r2SCAN run on Bi14Mo5O36 (#5) finished: minimum molybdenum–oxygen bond distance d_min = 1.75 Å, minimum bismuth–oxygen bond distance d_min = 2.08 Å
r2SCAN run on YCrO4F (#12) finished: minimum chromium–oxygen bond distance d_min = 1.61 Å, minimum yttrium–fluorine bond distance d_min = 2.18 Å
r2SCAN run on CaLaMgAl2Si3O12(OH) (P21/m) finished: minimum hydrogen–oxygen bond distance d_min = 0.99 Å, minimum silicon–oxygen bond distance d_min = 1.59 Å, minimum aluminum–oxygen bond distance d_min = 1.83 Å, minimum magnesium–oxygen bond distance d_min = 1.99 Å, minimum lanthanum–oxygen bond distance d_min = 2.34 Å, minimum calcium–oxygen bond distance d_min = 2.35 Å
r2SCAN run on ZrPdAs (#189) finished: minimum palladium–arsenic bond distance d_min = 2.52 Å, minimum zirconium–arsenic bond distance d_min = 2.73 Å
r2SCAN+U+rVV10 run on NH4FePO4·H2O (#7) finished: minimum hydrogen–oxygen bond distance d_min = 0.98 Å, minimum nitrogen–hydrogen bond distance d_min = 1.02 Å, minimum phosphorus–oxygen bond distance d_min = 1.52 Å, minimum iron–oxygen bond distance d_min = 2.03 Å
r2SCAN+rVV10 run on Ba4SbAsO (#107) finished: minimum barium–oxygen bond distance d_min = 2.59 Å, minimum barium–arsenic bond distance d_min = 3.25 Å, minimum barium–antimony bond distance d_min = 3.55 Å
r2SCAN+U run on Sc4V2O9 (#165) finished: minimum vanadium–oxygen bond distance d_min = 2.00 Å, minimum scandium–oxygen bond distance d_min = 2.05 Å
r2SCAN+U run on BaY2CoO5 (Pnma) finished: minimum cobalt–oxygen bond distance d_min = 2.00 Å, minimum yttrium–oxygen bond distance d_min = 2.30 Å, minimum barium–oxygen bond distance d_min = 2.70 Å